Computed values

At the N12 level, a (010) slab of Tl₄InI₅ (thallium indium iodide) (about 10 Å thick) shows a computed E_g of 2.0 eV.